DFT results

With r²SCAN+rVV10, we obtain for CdSnO2 (P4mm) (remark: without LO-TO splitting) a highest optical phonon frequency at Γ of 503 cm⁻¹.
Calculations on AlBAs2 (#8) with DFT-PBE yield a mean first-shell distance at the As site of 2.100 Å.
With DFT-PBEsol, we obtain for LaSc4InN6 (#12) an average volume per atom of 12.6 A^3/atom.
With DFT-PBEsol, we obtain for Ga2S2Te (I41md) an E_f of -0.57 eV atom⁻¹.